DFT results

ZnVO3 [C2/c], spins ferromagnetic by GGA-PBEsol -> average DOS within approximately ±0.4 eV of the Fermi level 0.410 states/eV per atom, spin polarisation in the vicinity of the Fermi level 90.13 %, max. atomic spin moment ms 1.344 Bohr magnetons
Zn3Sn3Se5Te [C2/m] by r²SCAN -> average DOS within approximately ±0.4 eV of the Fermi level 0.228 states/eV per atom
monoclinic Ag₅BiO₅ [C2/m, No. 12], (001) in-plane biaxial strain of +1.6%, no out-of-plane cell relaxation by BLYP -> average DOS within approximately ±0.4 eV of the Fermi level 0.393 states/eV per atom
Zr3Sb [I-4] by GGA-PBEsol -> average DOS within approximately ±0.4 eV of the Fermi level 0.886 states/eV per atom
orthorhombic NbW₃S₄Se₄ [Imm2, No. 44], +3% uniaxial deformation along [001] by HSE06+D3(BJ) -> average DOS within approximately ±0.4 eV of the Fermi level 0.238 states/eV per atom
tetragonal NbRu₅CoAl₅ [I-4m2, No. 119] by HSE12s -> average DOS within approximately ±0.4 eV of the Fermi level 0.318 states/eV per atom
trigonal Nb₄IrRhAl₆ [P-3m1, No. 164] by GGA-PBEsol -> average DOS within approximately ±0.4 eV of the Fermi level 0.552 states/eV per atom
orthorhombic MoAsP [Pca2₁, No. 29] by HSE -> average DOS within approximately ±0.4 eV of the Fermi level 0.134 states/eV per atom
monoclinic In₂GaAs₃ [C2/m, No. 12], biaxial ε∥ = +2%, (001) plane by vdW-DF-cx -> average DOS within approximately ±0.4 eV of the Fermi level 0.328 states/eV per atom
LuCoAl4 [Cmcm] by PBEsol+SOC -> average DOS within approximately ±0.4 eV of the Fermi level 0.382 states/eV per atom
Nb4WCr3N4 [Amm2] by r²SCAN -> average DOS within approximately ±0.4 eV of the Fermi level 0.349 states/eV per atom
tetragonal Mn₃AuN [P-4m2, No. 115] by SCAN -> average DOS within approximately ±0.4 eV of the Fermi level 0.413 states/eV per atom, max. atomic spin moment ms 3.772 Bohr magnetons
body-centered tetragonal indium metal by GGA-PBEsol -> average DOS within approximately ±0.4 eV of the Fermi level 0.430 states/eV per atom
HfCuPb [Pnma] by MS-B86bl -> average DOS within approximately ±0.4 eV of the Fermi level 0.523 states/eV per atom
trigonal Co₇SnAl₄ [P-3m1, No. 164] by HSEsol -> average DOS within approximately ±0.4 eV of the Fermi level 0.340 states/eV per atom, spin polarisation in the vicinity of the Fermi level -46.39 %, max. atomic spin moment ms 1.917 Bohr magnetons
tetragonal YRu₄Si₆ [I-42m, No. 121] by TM -> average DOS within approximately ±0.4 eV of the Fermi level 0.376 states/eV per atom